Calculated properties

Q: What does DFT-PBEsol give for SrMg6Au4 [P-6m2]?
A: The DOS near EF (about ±0.4 eV) is 0.437 states/eV per atom.

Task: estimate the optB88-vdW result for a thin film exposing the (100) face of AlInSrTe4 (around 12 Å in thickness, indices relative to the ordered structure's axes, outermost Te exchanged for S).
Answer: electron affinity (EA) 4.4 eV